At the r2SCAN level, rhombohedral NaTlTa2O6 in R-3, No. 148 shows a volume of 15.3 Å³/atom.